First-principles data

Ti₃S₄ (P6₃/m, #176); r2SCAN; critical temperature Tc (Coulomb pseudopotential μ* = 0.10): 0.00 K; critical temperature Tc (Coulomb pseudopotential μ* = 0.16): 0.00 K
hexagonal PdTe; PBEsol with spin–orbit coupling; critical temperature Tc (Coulomb pseudopotential μ* = 0.10): 3.9 K; critical temperature Tc (Coulomb pseudopotential μ* = 0.16): 2.0 K
MgPdBi (F4̄3m, #216); r2SCAN; critical temperature Tc (Coulomb pseudopotential μ* = 0.10): 0.18 K; critical temperature Tc (Coulomb pseudopotential μ* = 0.16): 0.00 K
B2 ScAl (Pm-3m); r2SCAN; critical temperature Tc (Coulomb pseudopotential μ* = 0.10): 0.00 K; critical temperature Tc (Coulomb pseudopotential μ* = 0.16): 0.00 K
PdRhO₂ (R3̄m, #166); r2SCAN; critical temperature Tc (Coulomb pseudopotential μ* = 0.10): 0.00 K; critical temperature Tc (Coulomb pseudopotential μ* = 0.16): 0.00 K
HfSb (P213); PBEsol with spin–orbit coupling; critical temperature Tc (Coulomb pseudopotential μ* = 0.10): 0.00 K; critical temperature Tc (Coulomb pseudopotential μ* = 0.16): 0.00 K
Ca2IrPdZn (Imm2); PBEsol with spin–orbit coupling; critical temperature Tc (Coulomb pseudopotential μ* = 0.10): 0.00 K; critical temperature Tc (Coulomb pseudopotential μ* = 0.16): 0.00 K
C14 Laves phase CaCd₂; r2SCAN; critical temperature Tc (Coulomb pseudopotential μ* = 0.10): 0.00 K; critical temperature Tc (Coulomb pseudopotential μ* = 0.16): 0.00 K
YHf₂N₃ (P3̄m1, #164); PBEsol with spin–orbit coupling; critical temperature Tc (Coulomb pseudopotential μ* = 0.10): 4.6 K; critical temperature Tc (Coulomb pseudopotential μ* = 0.16): 1.5 K
B2 RuAl (Pm3̄m, #221); r2SCAN; critical temperature Tc (Coulomb pseudopotential μ* = 0.10): 0.65 K; critical temperature Tc (Coulomb pseudopotential μ* = 0.16): 0.00 K
BaZnSn (P6₃/mmc, #194); PBEsol with spin–orbit coupling; critical temperature Tc (Coulomb pseudopotential μ* = 0.10): 0.00 K; critical temperature Tc (Coulomb pseudopotential μ* = 0.16): 0.00 K
Ag2Au3 (I4/mmm); r2SCAN; critical temperature Tc (Coulomb pseudopotential μ* = 0.10): 0.00 K; critical temperature Tc (Coulomb pseudopotential μ* = 0.16): 0.00 K
Hf₄Al₃ (P6/mmm, #191); r2SCAN; critical temperature Tc (Coulomb pseudopotential μ* = 0.10): 0.00 K; critical temperature Tc (Coulomb pseudopotential μ* = 0.16): 0.00 K
MoNiP₂ (P6₃/mmc, #194); r2SCAN; critical temperature Tc (Coulomb pseudopotential μ* = 0.10): 0.00 K; critical temperature Tc (Coulomb pseudopotential μ* = 0.16): 0.00 K
Y₂PdPt₃Al₂ (P3m1, #156); PBEsol with spin–orbit coupling; critical temperature Tc (Coulomb pseudopotential μ* = 0.10): 0.23 K; critical temperature Tc (Coulomb pseudopotential μ* = 0.16): 0.00 K
Ru₃Al₂B₂ (Cmmm, #65); r2SCAN; critical temperature Tc (Coulomb pseudopotential μ* = 0.10): 11 K; critical temperature Tc (Coulomb pseudopotential μ* = 0.16): 7.5 K
NiAl₃ (Pnma, #62); r2SCAN; critical temperature Tc (Coulomb pseudopotential μ* = 0.10): 0.24 K; critical temperature Tc (Coulomb pseudopotential μ* = 0.16): 0.00 K
Al₈Si (I4/mmm, #139); r2SCAN; critical temperature Tc (Coulomb pseudopotential μ* = 0.10): 4.2 K; critical temperature Tc (Coulomb pseudopotential μ* = 0.16): 1.5 K
AuSn (Pnma); r2SCAN; critical temperature Tc (Coulomb pseudopotential μ* = 0.10): 3.4 K; critical temperature Tc (Coulomb pseudopotential μ* = 0.16): 1.9 K
MgZrRh4Zn2 (P4/mmm); r2SCAN; critical temperature Tc (Coulomb pseudopotential μ* = 0.10): 0.00 K; critical temperature Tc (Coulomb pseudopotential μ* = 0.16): 0.00 K
YAl₂Si₂ (P3̄m1, #164); r2SCAN; critical temperature Tc (Coulomb pseudopotential μ* = 0.10): 0.00 K; critical temperature Tc (Coulomb pseudopotential μ* = 0.16): 0.00 K
Pt2RhSn (P4/mmm); r2SCAN; critical temperature Tc (Coulomb pseudopotential μ* = 0.10): 0.58 K; critical temperature Tc (Coulomb pseudopotential μ* = 0.16): 0.00 K
Rh₃Te₈ (R3̄, #148); PBEsol with spin–orbit coupling; critical temperature Tc (Coulomb pseudopotential μ* = 0.10): 0.53 K; critical temperature Tc (Coulomb pseudopotential μ* = 0.16): 0.00 K
SrBi₃ (Pm3̄m, #221); PBEsol with spin–orbit coupling; critical temperature Tc (Coulomb pseudopotential μ* = 0.10): 4.6 K; critical temperature Tc (Coulomb pseudopotential μ* = 0.16): 3.2 K